[DFT-r2SCAN] TlAlV2O8 (C2/m): average Tl Bader charge = 1.75 e, average Al Bader charge = 2.60 e, average V Bader charge = 2.28 e, average O Bader charge = -1.11 e
[DFT-r2SCAN] Pd2RhS2 (Ibam): ε″ (interband, 0.5 eV) = 26, ε″ (interband, 0.75 eV) = 28, ε″ (interband, 1 eV) = 33, ε″ (interband, 1.25 eV) = 28, ε″ (interband, 1.5 eV) = 26, ε″ (interband, 2 eV) = 23
[DFT-r2SCAN] Sr8GaSn2 (C2/m): D(E_F) = 0.38 per eV per atom
[DFT-r2SCAN] Y6Ge2C (P21/c): number of 2p electrons per carbon atom in filled states = 3.4, occupied C 2p band center relative to the Fermi level = -2.35 eV
[DFT-r2SCAN] Cs2NiH6 (Fm-3m): bulk modulus K = 14 GPa
[r2SCAN+rVV10] CsEuBrCl2 (P4/mbm): average QTAIM atomic volume of Cs = 40.5 Å3, average QTAIM atomic volume of Eu = 20.2 Å3, average QTAIM atomic volume of Br = 43.1 Å3, average QTAIM atomic volume of Cl = 35.9 Å3
[DFT-r2SCAN] HfNb2Mo (P4/mmm): EFG V_zz (Hf) = 2.24 ×10²¹ V/m², asymmetry parameter of the electric field gradient at Hf = 0.00, size of the Hf NMR quadrupolar coupling C_Q = 183 MHz, highest nuclear quadrupole resonance frequency of hafnium = 39.2 MHz, EFG V_zz (Nb) = 1.59 ×10²¹ V/m², asymmetry parameter of the electric field gradient at Nb = 0.00
[DFT-r2SCAN] RuZn2 (I41/amd): wavelength of the dip in reflectivity = 610 nm, dip reflectance = 45 %
[DFT-r2SCAN] SnSi2S6 (C2/c): elastic tensor component C44 = 19.1 GPa, elastic tensor component C55 = 19.5 GPa, elastic tensor component C66 = 33.7 GPa, elastic tensor component C15 = 9.1 GPa, elastic tensor component C25 = 3.1 GPa, elastic tensor component C35 = -2.9 GPa
[DFT-r2SCAN] LaYGaGe (Amm2): EFG V_zz (Ga) = -6.17 ×10²¹ V/m², asymmetry parameter of the electric field gradient at Ga = 0.73, size of the Ga NMR quadrupolar coupling C_Q = 25.5 MHz, highest nuclear quadrupole resonance frequency of gallium = 13.8 MHz, EFG V_zz (Ge) = -4.99 ×10²¹ V/m², asymmetry parameter of the electric field gradient at Ge = 0.98
[DFT-r2SCAN] K2CeTeO6 (Fm-3m): highest nuclear quadrupole resonance frequency of oxygen = 2.04 MHz
[r2SCAN+rVV10] Cs2SiTeS2 (C2/m): m*_DOS (electrons) = 2.7 m_e, conduction-band effective DOS at 300 K = 1.1e+20 per cm³, energy offset of the second conduction band from the first = 0.33 eV, hole effective mass m_h* = 1.5 m_e, valence band DOS mass = 2.2 m_e, effective density of states in the valence band at 300 K = 8e+19 per cm³
[DFT-r2SCAN] Y3RhO6 (R-3): modulus of elasticity in shear = 52.6 GPa, Young's modulus (Y) = 142 GPa, Poisson's ratio σ = 0.35, ρ = 5.66 g/cc, bulk modulus = 145 GPa, A^U = 1.2
[r2SCAN+rVV10] C6H16Cl2P2Sn (P-1): m*_DOS (electrons) = 2.3 m_e, conduction-band effective DOS at 300 K = 9e+19 per cm³, energy offset of the second conduction band from the first = 0.08 eV, hole effective mass m_h* = 4.0 m_e, valence band DOS mass = 5.5 m_e, effective density of states in the valence band at 300 K = 3.3e+20 per cm³
[DFT-r2SCAN] YRh2P2 (P4/nmm): D(E_F) = 0.43 per eV per atom
[DFT-r2SCAN] AuIn (Cmcm): worst-axis ρ_0λ = 13.4 ×10⁻¹⁶ Ω m²
[DFT-r2SCAN] Li2LaIrH8 (P-3): calculated E_g = 2.52 eV
[r2SCAN+rVV10] C9H12N2O5 (P21): average QTAIM atomic volume of C = 9.2 Å3, average QTAIM atomic volume of H = 4.4 Å3, average QTAIM atomic volume of O = 16.8 Å3, average QTAIM atomic volume of N = 9.8 Å3
[DFT-r2SCAN] BaIn2Sn6 (Immm): ε″ (interband, 0.5 eV) = 91, ε″ (interband, 0.75 eV) = 53, ε″ (interband, 1 eV) = 37, ε″ (interband, 1.25 eV) = 31, ε″ (interband, 1.5 eV) = 33, ε″ (interband, 2 eV) = 28
[DFT-r2SCAN] MnFe14Zn (Cmmm): size of the Zn NMR quadrupolar coupling C_Q = 1.36 MHz, highest nuclear quadrupole resonance frequency of zinc = 0.405 MHz
[DFT-r2SCAN] La2BiCuS5 (Pnma): elastic tensor component C44 = 45.4 GPa, elastic tensor component C55 = 30.9 GPa, elastic tensor component C66 = 33.9 GPa
[r2SCAN+rVV10] K8P2Po (Immm): atomic volume = 34.5 A^3/atom
[DFT-HSE06] Ba2CmTiO6 (Fm-3m): calculated smallest direct gap = 1.36 eV
[GW (G0W0 from r2SCAN)] SnSO4 (P-1): calculated E_g = 5.62 eV